Task: estimate the r2SCAN meta-GGA result for an O atom (bonded to 1 In and 2 Ga; 3.59 Å from the defect) at interstitial H (charge -1; as a hydroxyl; nearest metals Ga at 2.4 Å, Zn at 2.6 Å, In at 2.8 Å, Ga at 3.1 Å and Zn at 3.3 Å) in non-crystalline InGaZnO4 (remark: not checked against measurements; a learned potential made the glass; metals trap two of the electrons, and in HSE06 such forms are almost never as stable as charge +1; includes a lasting rearrangement of the glass; without the cell's charged background, about 0.2 eV higher per unit of positive charge; with the core hole its sign may differ).
Answer: initial-state oxygen 1s core-electron binding energy minus its mean value in the film without defects -0.71 eV and O 1s BE shift (initial state only, same atom, defective minus pristine) -0.13 eV